Calculated properties

Crystal	Symmetry	System	Method	Remark	Electron affinity [eV]
SnGeSe2	Pmc21	sheet, 3 layers	SCAN	doubtful	4.35